DFT results

Compound & Space group & Case & experiment & Functional & Result \\
\hline
MgIn & Fd-3m & - & - & r²SCAN & crystal density 4.93 g/cm3; formation energy with respect to competing phases 51 meV per atom; cohesive energy per atom 2.14 eV/atom; density of states at the Fermi level 0.39 per eV per atom \\
W3B4 & P-4m2 & - & - & r²SCAN & crystal density 14.59 g/cm3; formation energy with respect to competing phases 134 meV per atom; cohesive energy per atom 7.19 eV/atom; density of states at the Fermi level 0.38 per eV per atom \\
rhombohedral ScMnCo$_4$Al$_2$ & R-3m & - & - & r²SCAN & crystal density 6.64 g/cm3; formation energy with respect to competing phases 37 meV per atom; cohesive energy per atom 4.53 eV/atom; density of states at the Fermi level 0.32 per eV per atom \\
cubic Li$_4$CuAl$_4$Si$_3$ & P-43m & - & - & r²SCAN & crystal density 2.31 g/cm3; formation energy with respect to competing phases 112 meV per atom; cohesive energy per atom 3.36 eV/atom; density of states at the Fermi level 0.25 per eV per atom \\
Mg4Pt4GeSb3 & P-43m & - & - & r2SCAN+rVV10 & crystal density 9.10 g/cm3; formation energy with respect to competing phases 26 meV per atom; cohesive energy per atom 4.39 eV/atom; density of states at the Fermi level 0.33 per eV per atom \\
tetragonal Hg$_7$Se$_2$ & P-4m2 & - & - & r2SCAN+rVV10 & crystal density 10.85 g/cm3; formation energy with respect to competing phases 126 meV per atom; cohesive energy per atom 1.16 eV/atom; density of states at the Fermi level 0.43 per eV per atom \\
rutile CrO$_2$ & - & - & density = 4.9 g/cm³ & r2SCAN+U & crystal density 4.90 g/cm3; formation energy with respect to competing phases -26 meV per atom; density of states at the Fermi level 0.14 per eV per atom \\
orthorhombic K$_3$MoO$_4$ & Pnma & - & - & r2SCAN+U & crystal density 3.11 g/cm3; formation energy with respect to competing phases 7 meV per atom \\
CoMoO₃(SeO₃)·H₂O & P-1 & - & - & r2SCAN+U & crystal density 4.26 g/cm3; formation energy with respect to competing phases -11 meV per atom \\
rhombohedral Ba$_3$Sr$_2$In$_2$Se$_6$ & R-3m & - & - & r²SCAN & crystal density 4.85 g/cm3; formation energy with respect to competing phases 55 meV per atom; cohesive energy per atom 4.17 eV/atom \\
cubic Ru & Im-3m & spin polarization neglected & Ru (P63/mmc): cohesive energy = 650 kJ/mol (sublimation enthalpy); Ru (hcp, P63/mmc): density = 12.2 g/cm³ (293 K) & r2SCAN+rVV10 & crystal density 12.14 g/cm3; cohesive energy per atom 6.00 eV/atom; density of states at the Fermi level 1.811 per eV per atom \\
tetragonal Zr$_2$Nb$_7$Cd$_9$ & P4/mmm & - & - & r²SCAN & crystal density 8.33 g/cm3; formation energy with respect to competing phases 70 meV per atom; cohesive energy per atom 3.66 eV/atom; density of states at the Fermi level 0.83 per eV per atom \\
tetragonal Sc$_4$Nb$_5$C$_4$N$_5$ & I4mm & - & - & r²SCAN & crystal density 6.28 g/cm3; formation energy with respect to competing phases 41 meV per atom; cohesive energy per atom 7.09 eV/atom; density of states at the Fermi level 0.20 per eV per atom \\
cubic CuGe$_2$ & Fm-3m & - & - & r²SCAN & crystal density 6.84 g/cm3; formation energy with respect to competing phases 203 meV per atom; cohesive energy per atom 3.67 eV/atom; density of states at the Fermi level 0.35 per eV per atom \\
orthorhombic PdTe$_4$ & Pmna & - & - & r2SCAN+rVV10 & crystal density 7.29 g/cm3; formation energy with respect to competing phases 69 meV per atom; cohesive energy per atom 3.03 eV/atom; density of states at the Fermi level 0.38 per eV per atom \\
HfW2N4 & Pnnm & - & - & r²SCAN & crystal density 12.65 g/cm3; formation energy with respect to competing phases -112 meV per atom; cohesive energy per atom 7.02 eV/atom; density of states at the Fermi level 0.02 per eV per atom \\
monoclinic NaCaMgAlS$_4$ & Pc & - & - & r²SCAN & crystal density 2.08 g/cm3; formation energy with respect to competing phases 79 meV per atom; cohesive energy per atom 4.20 eV/atom \\
monoclinic Zr$_5$ReOs$_4$ & C2/m & - & - & r²SCAN & crystal density 13.26 g/cm3; formation energy with respect to competing phases 1 meV per atom; cohesive energy per atom 7.37 eV/atom; density of states at the Fermi level 0.24 per eV per atom \\
rhombohedral YWN$_3$ & R3c & - & - & r²SCAN & crystal density 8.55 g/cm3; formation energy with respect to competing phases 46 meV per atom; cohesive energy per atom 6.47 eV/atom \\
tetragonal BaAuO$_2$ & P4/mmm & - & - & r²SCAN & crystal density 8.96 g/cm3; cohesive energy per atom 4.35 eV/atom; density of states at the Fermi level 0.112 per eV per atom \\
RhGe2 & C2/m & - & - & r²SCAN & crystal density 8.46 g/cm3; formation energy with respect to competing phases 67 meV per atom; cohesive energy per atom 4.69 eV/atom; density of states at the Fermi level 0.28 per eV per atom \\
trigonal CuCd$_2$Se$_2$I & P3m1 & - & - & r²SCAN & crystal density 5.55 g/cm3; formation energy with respect to competing phases 42 meV per atom; cohesive energy per atom 2.62 eV/atom \\
monoclinic RbBa$_3$Ca$_{12}$Nb$_{16}$O$_{48}$ & Pm & - & - & r²SCAN & crystal density 5.30 g/cm3; formation energy with respect to competing phases 65 meV per atom; cohesive energy per atom 6.42 eV/atom; density of states at the Fermi level 0.30 per eV per atom \\
trigonal Sr$_6$V$_5$MoO$_{18}$ & P-3m1 & - & - & r²SCAN & crystal density 5.57 g/cm3; formation energy with respect to competing phases 2 meV per atom; cohesive energy per atom 6.01 eV/atom; density of states at the Fermi level 0.21 per eV per atom \\